AgCr<sub>8</sub>Cu<sub>3</sub>Se<sub>16</sub> [R3m, rhombohedral]
functional: r2SCAN
occupation n_4p per Se atom: 4.6
centroid of the occupied Se 4p PDOS (E<sub>F</sub> = 0): -3.00 eV